Computed values

We ran r2SCAN meta-GGA on Cr3OsO8 [Cmmm, no. 65] and found that its formation energy is -2.0 eV per atom. We ran r2SCAN meta-GGA on Zr5Nb3Cd2Al4 [Pm, no. 6] and found that its volume is 19 Å³ per atom. We ran r2SCAN meta-GGA on Ti2NiOs [Fm-3m, no. 225] and found that its density is 10.16 g/cm³ and its states at Fermi level is 0.98 per eV per atom. We ran HSE06 hybrid DFT on NaCuO [P63/mmc] and found that its theoretical band gap is 1.6 eV. We ran DFT (PBE) on DyPd2Ga [Fm-3m, no. 225] (remark: 4f moments left out) and found that its magnetic moment is 0.0 μB per atom. When VMn4CoAl2 [R3m] is calculated with r2SCAN meta-GGA, the magnetic moment is 0.3 μB per atom. We ran r2SCAN meta-GGA on CaIr2As2 [P3221, no. 154] and found that its theoretical band gap is 0.4 eV. We ran r2SCAN meta-GGA on La4Al5Si3H4 [Pmm2, no. 25] and found that its volume is 18 Å³ per atom. We ran r2SCAN meta-GGA on C14 SrMg2 [P63/mmc, no. 194] and found that its density is 2.40 g/cm³, its energy above competing phases is -42 meV/atom, its cohesive energy is 1.85 eV/atom and its states at Fermi level is 0.67 per eV per atom. When ScHf2TiN5 [Cm, no. 8] is calculated with HSE06 hybrid DFT, the theoretical least direct gap is 2.05 eV. When NaF2 [Immm] is calculated with HSE06 hybrid DFT, the theoretical least direct gap is 3.64 eV. We ran r2SCAN meta-GGA on LuNiP [Pnma, no. 62] and found that its density is 9.75 g/cm³, its energy above competing phases is 84 meV/atom, its cohesive energy is 5.33 eV/atom and its states at Fermi level is 0.084 per eV per atom. We ran r2SCAN meta-GGA on Hf4CuP4 [P-6m2, no. 187] and found that its formation energy is -1.2 eV per atom. When Pb3HgS4 [Amm2] is calculated with DFT (PBEsol), the magnetic moment is 0.0 μB per atom. We ran derived from r2SCAN and from the RPA on formation and cohesion (on PBE's orbitals) on CsCl-type ZrOs and found that its correction by the RPA to the formation energy is 0.05 eV per atom. When Co2NiPt [P4/mmm, no. 123] (transition: Curie) is calculated with PBE force theorem, Monte Carlo, the Curie temperature by the force theorem is 1096 K. When Tc2CoBe3 [P63/mmc, no. 194] is calculated with r2SCAN meta-GGA, the volume is 10 Å³ per atom. When LiNi2Al3 [P-3m1] is calculated with DFT (PBE), the volume is 12 Å³ per atom. We ran r2SCAN+rVV10 on NaMgBi [P4/nmm] and found that its volume is 28 Å³ per atom. When Ag2MnGaTe4 [I-4, no. 82] is calculated with r2SCAN meta-GGA, the volume is 31 Å³ per atom. We ran HSE06 hybrid DFT on AuTaS3 [Cmcm, no. 63] and found that its theoretical least direct gap is 0.59 eV. When RbMgAlF6 [F-43m, no. 216] is calculated with r2SCAN0, the magnetic moment is 0.0 μB per atom. When KMnFeS3 [C2221, no. 20] is calculated with r2SCAN+rVV10, the largest atomic moment is 3.50 μB, the magnetisation is 0.00 T and the lead of parallel spins over the best other order is -586 meV per magnetic atom. We ran r2SCAN meta-GGA on TaWB8 [P-6m2, no. 187] and found that its magnetic moment is 0.0 μB per atom.